First-principles data

[DFT (PBE)] Pb2HfTiO6 [P4/mmm, No. 123]: ΔHf = -2.40 eV per atom
[PET-OMat-S (machine-learned potential)] PtPdGeSi [Pm]: ΔHf = -0.53 eV per atom
[RPBE] Be2ZnCd3SSe5 [P3m1, No. 156]: ΔHf = -0.55 eV per atom
[DFT (r2SCAN)] ordered Sc0.5Al0.5N [P-6m2, No. 187]: ΔHf = -1.62 eV per atom
[DFT (PBEsol)] MgMo4Al [C2/m, No. 12]: ΔHf = 0.09 eV per atom
[RPBE] tungsten mononitride (WN) [P6_3mc, No. 186] (remark: doubtful: it includes the strain energy of another functional's geometry): ΔHf = -0.08 eV per atom; vs measured: WN (phase not stated): formation enthalpy -24 kJ/mol, or -0.124 eV/atom
[DFT (PBE)] MoSiC2 [P6_3mc, No. 186]: ΔHf = 0.27 eV per atom
[DFT-LDA] Bi3SbTe6 [R3m, No. 160]: ΔHf = -0.18 eV per atom
[DFT (PBE)] DyCrB4 [Pbam, No. 55]: ΔHf = -0.67 eV per atom
[WC] orthorhombic BTO: ΔHf = -3.19 eV per atom; vs measured: BaTiO3 (P4mm): formation enthalpy -394.8 kcal/mol
[DFT (r2SCAN)] Cs2HgTe2 [Pbam, No. 55] (remark: doubtful: it includes the strain energy of another functional's geometry): ΔHf = -0.94 eV per atom
[BLYP] Al2PSb [R-3m]: ΔHf = -0.17 eV per atom
[DFT (r2SCAN)] Ba2ZrTiO6 [P4/mmm, No. 123], input geometry: Pmm2, No. 25 (remark: doubtful: it includes the strain energy of another functional's geometry): ΔHf = -3.51 eV per atom
[PBE+D3(BJ)] zinc germanium nitride (ZnGeN2) [P-6m2, No. 187]: ΔHf = 0.69 eV per atom
[LAK] Sr2BiTaO6 [P2_1/c, No. 14] (remark: doubtful: it includes the strain energy of another functional's geometry): ΔHf = -2.70 eV per atom
[PBE+U] Zn2V3O8 [P31c, No. 159]: ΔHf = -2.25 eV per atom
[DFT (PBE)] Hf3Nb3CN5 [P2/m]: ΔHf = -1.46 eV per atom
[SevenNet-0 (machine-learned potential)] InAlSn4P2 [P-6m2, No. 187]: ΔHf = 0.09 eV per atom
[MACE-MPA-0 (machine-learned potential)] Ba8Bi2AsP [Amm2, No. 38]: ΔHf = -0.75 eV per atom
[DFT (PBE)] PbSi5N8 [Pm, No. 6] (remark: doubtful: it includes the strain energy of another functional's geometry): ΔHf = -0.65 eV per atom
[DFT (PBE)] BaCuAlH6 [F-43m, No. 216]: ΔHf = -0.11 eV per atom
[DFT (PBE)] Hf2CSi [Pmmn, No. 59]: ΔHf = -0.67 eV per atom
[PBE+U] CoFe2CrO6 [C2/m]: ΔHf = -1.62 eV per atom
[DFT (r2SCAN)] CuO [P63mc]: ΔHf = -0.52 eV per atom; vs measured: CuO (C2/c): formation enthalpy -155.85 kJ/mol, or -0.80764 eV/atom (298 K)